[HSE06 on r2SCAN geometries] amorphous In-Zn mixed oxide with a molar In-to-Zn ratio of 1:1, Zn atom (bonded to 4 O; 2.35 Å from the defect) at interstitial H (charge +1; as a hydroxyl; nearest metals Zn at 2.3 Å, Zn at 2.3 Å, Zn at 2.6 Å, Zn at 2.9 Å and In at 3.0 Å) (remark: such values missed their lab check; a learned potential made the glass): ⁶⁷Zn quadrupole coupling constant (C_Q) = 19.1 MHz
[LAK on r2SCAN geometries] a-InGaZnO (In:Ga:Zn = 1:3:2), Zn atom (bonded to 5 O and 1 H; to 5 O without the defect; 2.07 Å from the defect) at an O vacancy holding two H (charge +2; as one H on metal and a hydroxyl; the missing O was bonded to 2 Ga and 2 Zn; nearest metals Zn at 1.5 Å, Ga at 1.9 Å, Zn at 2.2 Å, Ga at 2.3 Å and Ga at 3.3 Å) (remark: such values missed their lab check; a learned potential made the glass): ⁶⁷Zn quadrupole coupling constant (C_Q) = 19.2 MHz
[r2SCAN] amorphous In-Zn oxide (In:Zn = 1:5), Zn atom (bonded to 4 O; 3.64 Å from the defect) at an O vacancy holding one H (charge +1; as H on metal; the missing O was bonded to 4 Zn; nearest metals Zn at 1.9 Å, Zn at 2.0 Å, Zn at 2.1 Å, Zn at 3.1 Å and Zn at 3.1 Å) (remark: such values missed their lab check; a learned potential made the glass): ⁶⁷Zn quadrupole coupling constant (C_Q) = 29.1 MHz, asymmetry parameter of the nuclear quadrupole interaction = 0.03
[LAK on r2SCAN geometries] amorphous Ga-Zn oxide (Ga:Zn = 1:2), Zn atom (bonded to 4 O at 1.89 to 2.05 Å), defect-free, quenched sample 7 (remark: such values missed their lab check; a learned potential made the glass): ⁶⁷Zn quadrupole coupling constant (C_Q) = 21.1 MHz
[HSE06 on r2SCAN geometries] amorphous InGaZnO4 (cooled at 270 K/ps), Zn atom (bonded to 4 O; 3.81 Å from the defect) at an O vacancy with one H 2.1 Å away (charge -1; as H on metal; the missing O was bonded to 1 Ga and 3 Zn; the metals nearest to the vacant site are Ga at 1.7 Å, Zn at 1.8 Å, Zn at 2.0 Å, Zn at 2.6 Å and Zn at 2.7 Å) (remark: such values missed their lab check; a learned potential made the glass; it may ionize in a larger cell; metals trap two of the electrons, and in HSE06 such forms are almost never as stable as charge +1; includes a lasting rearrangement of the glass): ⁶⁷Zn quadrupole coupling constant (C_Q) = 31.0 MHz
[HSE06 on r2SCAN geometries] amorphous Ga-Zn mixed oxide with a molar Ga-to-Zn ratio of 1:5, Zn atom (bonded to 4 O; 3.65 Å from the defect) at an O vacancy (charge +2; the missing O was bonded to 1 Ga and 3 Zn; nearest metals Zn at 2.2 Å, Zn at 2.4 Å, Zn at 2.8 Å, Ga at 2.9 Å and Ga at 3.1 Å) (remark: such values missed their lab check; a learned potential made the glass; includes a lasting rearrangement of the glass): ⁶⁷Zn quadrupole coupling constant (C_Q) = 10.4 MHz
[r2SCAN] amorphous Ga-Zn mixed oxide with a molar Ga-to-Zn ratio of 1:1, Zn atom (bonded to 4 O; 4.00 Å from the defect) at interstitial H (charge -1; as H on metal; nearest metals Ga at 1.6 Å, Zn at 2.1 Å, Ga at 2.9 Å, Zn at 3.0 Å and Zn at 3.3 Å) (remark: such values missed their lab check; a learned potential made the glass; usually not the lowest form at this charge): ⁶⁷Zn quadrupole coupling constant (C_Q) = 7.5 MHz, asymmetry parameter of the nuclear quadrupole interaction = 0.89
[HSE06 on r2SCAN geometries] amorphous In-Zn mixed oxide with a molar In-to-Zn ratio of 1:2, Zn atom (neighbours O at 1.94, 1.96 and 2.01 Å; H at 1.66 Å; nearest metal Zn at 2.58 Å; 1.66 Å from the defect) at interstitial H (charge -1; as H on metal; nearest metals Zn at 1.7 Å, Zn at 1.7 Å, Zn at 2.6 Å, Zn at 2.7 Å and Zn at 2.9 Å) (remark: such values missed their lab check; a learned potential made the glass; usually not the lowest form at this charge; includes a lasting rearrangement of the glass): ⁶⁷Zn quadrupole coupling constant (C_Q) = 19.1 MHz, asymmetry parameter of the nuclear quadrupole interaction = 0.68
[HSE06 on r2SCAN geometries] a-InGaZnO (In:Ga:Zn = 1:2:1), Zn atom (bonded to 4 O; 3.93 Å from the defect) at interstitial H (charge -1; as a hydroxyl; nearest metals Ga at 2.5 Å, In at 2.7 Å, In at 3.0 Å, Ga at 3.1 Å and Zn at 3.1 Å) (remark: such values missed their lab check; a learned potential made the glass; it may ionize in a larger cell; metals trap two of the electrons, and in HSE06 such forms are almost never as stable as charge +1; the sign means little, as η is near 1): ⁶⁷Zn quadrupole coupling constant (C_Q) = -20.4 MHz
[HSE06 on r2SCAN geometries] amorphous In-Ga-Zn oxide (In:Ga:Zn = 1:1:2), Zn atom (bonded to 4 O; 2.70 Å from the defect) at interstitial H (charge +1; as a hydroxyl; nearest metals Ga at 2.5 Å, In at 2.7 Å, Zn at 2.7 Å, Zn at 2.7 Å and Zn at 2.9 Å) (remark: such values missed their lab check; a learned potential made the glass): ⁶⁷Zn quadrupole coupling constant (C_Q) = 29.6 MHz
[r2SCAN with semicore states] a-InGaZnO (In:Ga:Zn = 2:1:3), Zn atom (bonded to 4 O at 1.97 to 2.01 Å), no defects, quench #6 (remark: such values missed their lab check; a learned potential made the glass): ⁶⁷Zn quadrupole coupling constant (C_Q) = 45.0 MHz
[HSE06 on r2SCAN geometries] amorphous In-Zn oxide (In:Zn = 1:3), Zn atom (bonded to 4 O; 2.99 Å from the defect) at two interstitial H from a split H2 (charge 0; as one H on metal and a hydroxyl; the metals nearest to either H are Zn at 1.6 Å, Zn at 2.3 Å, Zn at 2.4 Å, Zn at 2.4 Å and Zn at 2.6 Å) (remark: such values missed their lab check; a learned potential made the glass): ⁶⁷Zn quadrupole coupling constant (C_Q) = -16.6 MHz